First-principles data

* ordered AgTe0.25Se0.25S1.5 (space group Cm), element: S: r2SCAN, initial state alone mean initial-state estimate of the S 2p3/2 binding energy 162.06 eV, range of the initial-state estimates of S 2p3/2 over the sites 2.71 eV
* BaPbS2 (space group Pm): r2SCAN+rVV10 mean electron effective mass 0.30 m_e